[a study of an altermagnet's splitting in HSE06 (with r2SCAN+rVV10's k-mesh correction)] NH4CrCl3 in Cc (remark: from a coarse k-mesh): mean AM spin splitting at the HSE06 level = 0.053 eV
[a test of r2SCAN+U's magnetic order (no splitting calculated)] GaV2O5 in P-1 (remark: not an altermagnet): mean AM spin splitting at the HSE06 level = 0.000 eV
[a test of r2SCAN+U's magnetic order (no splitting calculated)] Cu2MoO5 in P2_1/c (remark: not an altermagnet): mean AM spin splitting at the HSE06 level = 0.000 eV
[a study of an altermagnet's splitting in HSE06 (with r2SCAN+U's k-mesh correction)] FeSbO4 in I4_1md (remark: from a coarse k-mesh): mean AM spin splitting at the HSE06 level = 0.160 eV
[a test of r2SCAN+U's magnetic order (no splitting calculated)] CoO in C2/m (remark: not an altermagnet): mean AM spin splitting at the HSE06 level = 0.000 eV
[HSE06] Fe2S3 in Cmc21: mean AM spin splitting at the HSE06 level = 0.042 eV
[HSE06] V12Si5O24 in C2: mean AM spin splitting at the HSE06 level = 0.037 eV
[a test of r2SCAN+rVV10's magnetic order (no splitting calculated)] CsVSe2 in I4122 (remark: not an altermagnet, but too close in energy to one to be ranked): mean AM spin splitting at the HSE06 level = 0.000 eV
[HSE06] Ni2MnFeH2Te2O12 in P2_1: mean AM spin splitting at the HSE06 level = 0.029 eV